DFT-HSE06 predicts that a C atom occupying an O lattice site in corundum (Al2O3) (M_tot = 1 μ_B at q = +3, M_tot = 0 μ_B at q = +2) (remark: it has rearranged away from the named sites; such barriers missed their lab check, and real ones can be far lower) has a Marcus electron-capture barrier, q = +3 of 2.42 eV, a ΔE_b for hole capture, q = +2 (classical, from potential energy curves along the configuration coordinate) of 0.06 eV and a Marcus barrier height for hole trapping at the defect with charge +2 of 0.05 eV.
HISS predicts that a Se atom occupying an O lattice site in beta-Ga2O3 (4-fold Ga-coordinated O site, mean distance 2.01 Å, total magnetic moment 1 μB for q = +5 and 0 μB for q = +4) (remark: it has rearranged away from the named sites; one charge is never the lowest (negative U); an unsure charge correction; such barriers missed their lab check, and real ones can be far lower) has a Marcus electron-capture barrier, q = +5 of 1.43 eV.